First-principles data

We ran PET-OMat-S (machine-learned potential) on Ir$_3$Si$_2$ (P-3m1) and found that its formation energy is -0.6 eV per atom. We ran LDA on BaSb2O6 (P-31m) and found that its formation energy is -2.2 eV per atom. When Zn$_2$Au$_2$LaMg (P-3m1) is calculated with MACE-MPA-0 (machine-learned potential), the formation energy is -0.6 eV per atom. When Hg$_2$Ca$_3$As$_2$P$_2$ (Cm) is calculated with PET-OMAD-S (machine-learned potential), the formation energy is -0.7 eV per atom. When GaAg$_2$Au$_2$ (C2/c) is calculated with PET-MAD-S 1.6 (machine-learned potential), the formation energy is -0.1 eV per atom. When Sn$_6$Au$_3$Pd (P3m1) is calculated with PET-OMat-S (machine-learned potential), the formation energy is -0.2 eV per atom. We ran LDA on RbSb$_2$ (C2/m) (remark: doubtful: it includes the strain energy of another functional's geometry) and found that its formation energy is -0.3 eV per atom. When Zr2VS4Te2 (Cm) is calculated with GAM (remark: doubtful: it includes the strain energy of another functional's geometry), the formation energy is -0.7 eV per atom. When HgZn$_3$Cd$_2$S$_3$Se$_3$ (Cm) is calculated with r²SCAN, the formation energy is -0.7 eV per atom. We ran PBEsol on Ga2AlAsS3 (Cm) and found that its formation energy is -0.6 eV per atom. We ran HSE06 on Sc2In2Al3N7 (R-3m) (remark: doubtful: it includes the strain energy of another functional's geometry) and found that its formation energy is -1.0 eV per atom. We ran HSE06 on SnNbTaO$_6$ (C2) and found that its formation energy is -2.5 eV per atom.